First-principles data

Zn<sub>2</sub>HgMgS<sub>4</sub>(11-20) surface (space group P3m1), thickness t = 9.8 Å by revPBE → ionization potential (IP) 5.85 eV
SnSi<sub>5</sub> (space group P3m1), neutral missing tin atom, supercell size: 24 atoms by GGA-PBEsol (remark: doubtful) → cell spin magnetic moment 0.294 μB, largest local spin magnetic moment μ<sub>spin</sub> 0.024 μB
LiHS (space group Pcca) by HSE06 hybrid DFT → calculated largest eigenvalue gap in the neighborhood of the Fermi level 4.667 eV, calculated highest occupied to lowest unoccupied eigenvalue gap 4.667 eV
Ir3Pd (space group Pm-3m) by GGA-PBE → bulk modulus K 299 GPa
WNbS<sub>4</sub> (space group R3m) by GFN1-xTB (tight binding) → density of states within about 0.4 eV of the Fermi energy 0.493 states/eV per atom
MgZn2Te3, (100) film, about 11 Å thick ({110} on the underlying cubic axes) by HSE06 hybrid DFT → calculated minimum direct band gap 2.851 eV
Ti<sub>2</sub>ZrHfO<sub>8</sub> (space group Imm2) by GLLB-SC → m<sub>h</sub>* (harmonic average over directions) 2.018 m_0
In3AlP3As (space group Pm) by GGA-PBE → unit-cell edge length a 6.820 Å, unit cell dimension b 4.164 Å, c lattice constant 7.192 Å
AgIO<sub>3</sub> (space group P6<sub>3</sub>), tungsten atom occupying an iodine lattice site, 16.7% W substitution by r2SCAN meta-GGA → calculated largest eigenvalue gap in the neighborhood of the Fermi level 2.103 eV, calculated highest occupied to lowest unoccupied eigenvalue gap 0.000 eV [observed: undoped AgIO3 (Pca21): band gap = 3.4 eV (approximate value)]
BaSiN<sub>2</sub>(001) surface (space group Cmce), thickness t = 11.3 Å by GGA-PBEsol → electron affinity (EA) 1.25 eV
NbTa<sub>5</sub>N<sub>6</sub> (space group Pmm2), neutral niobium on the tantalum site (site 1 of 3), supercell size: 24 atoms by r2SCAN meta-GGA → average nearest-neighbor outward relaxation at the defect site 0.010 Å, largest host-atom relaxation distance 0.011 Å
MnSe (space group C2/m), neutral selenium interstitial, (11-20)-oriented, in-plane biaxial strain of +2%, supercell size 36 atoms by GGA-PBEsol → largest host-atom relaxation distance 1.129 Å
CdZnGeSiO<sub>6</sub> (space group Pc) by MACE-MPA-0 (machine-learned potential) → enthalpy of formation -1.79 eV/atom
Hg<sub>4</sub>CdS<sub>5</sub> (space group I-4m2) by MACE-MPA-0 (machine-learned potential) → volume 27.0 Å³/atom
Pt<sub>2</sub>GeSi(010) surface (space group P2<sub>1</sub>/m), thickness t = 7.3 Å by GGA-PBEsol → workfunction 4.81 eV
Zr<sub>2</sub>SrBaO<sub>6</sub> (space group I-42m) by SevenNet-0 (machine-learned potential) → volume 14.9 Å³/atom
Fe<sub>2</sub>AsCl (space group P4mm), nanosheet, 1 monolayer by PBE+D3(BJ) → cleaving energy 0.39 J/m2
AlCd(10-10) surface (space group R-3m), thickness t = 6.0 Å by PBEsol+D3(BJ) → workfunction 4.29 eV
GaInS<sub>2</sub>, nanosheet by SCAN (remark: doubtful) → electron affinity (EA) 3.99 eV
VCl<sub>3</sub> (space group R-3), nanosheet, 2L by r²SCAN+rVV10 → ionization potential (IP) 6.55 eV
Gd<sub>2</sub>O<sub>2</sub>Se(101) surface (space group I4/mmm), thickness t = 10.9 Å by GGA-PBEsol → largest local spin magnetic moment μ<sub>spin</sub> 6.777 μB
In4S5Se (space group C2), neutral Se-on-S antisite (site 1 of 3), 40-atom cell by HSE06 hybrid DFT (remark: doubtful: the k-points may have missed a band edge, or a crossing of bands) → calculated largest eigenvalue gap in the neighborhood of the Fermi level 1.208 eV, calculated highest occupied to lowest unoccupied eigenvalue gap 1.208 eV
Cu3HgC (space group R-3m), Pb substituting for Hg, 1 in 7 by GGA-PBEsol → density of states within about 0.4 eV of the Fermi energy 0.281 states/eV per atom
Cd<sub>2</sub>SeTe (space group P-4m2) by HSE06@PBE → calculated largest eigenvalue gap in the neighborhood of the Fermi level 1.206 eV, calculated highest occupied to lowest unoccupied eigenvalue gap 1.206 eV
SiSn(0001) surface (space group P6<sub>3</sub>/mmc), hydrogen-terminated film, 20.7 Å thick by GGA-PBEsol → ionization potential (IP) 4.46 eV
corundum-type In<sub>2</sub>O<sub>3</sub>(0001) surface, thickness t = 12.1 Å by LAK → electron affinity (EA) 4.48 eV [observed: In2O3 (Ia-3): electron affinity = 4.3 eV]
WMoNa<sub>4</sub>O<sub>8</sub> (space group F-43m) by GGA-PBEsol → ρ 4.396 g/cm^3, ⟨d<sub>NN</sub>⟩ 1.956 Å, unit-cell edge length a 9.106 Å, mean interatomic distance between molybdenum and its 4 nearest neighbouring atoms 1.777 Å, mean interatomic distance between tungsten and its 4 nearest neighbouring atoms 1.796 Å
LiC<sub>6</sub> (space group P6/mmm) by PBE+D3 (remark: doubtful: it includes the strain energy of another functional's geometry) → enthalpy of formation -0.10 eV/atom
Sn<sub>7</sub>Ge (space group P-43m), phosphorus atom occupying a germanium lattice site, 1 of 4 replaced by r2SCAN meta-GGA → density of states within about 0.4 eV of the Fermi energy 0.124 states/eV per atom
L12 Ru<sub>3</sub>Nb(111) surface, thickness t = 4.5 Å by GGA-PBE → density of states within about 0.2 eV of the Fermi energy 1.270 states/eV per atom
Mo(110) surface (space group Im-3m), thickness t = 11.1 Å by r2SCAN meta-GGA → ⟨d<sub>NN</sub>⟩ 2.652 Å, height difference between the highest and lowest nuclei in the film 8.706 Å, shortest interatomic distance d<sub>min</sub> 2.633 Å
Ta<sub>2</sub>ScLuO<sub>8</sub> (space group C2), neutral missing tantalum atom (site 2 of 2), supercell size: 24 atoms by GGA-PBE → cell spin magnetic moment 5 μB, largest local spin magnetic moment μ<sub>spin</sub> 0.982 μB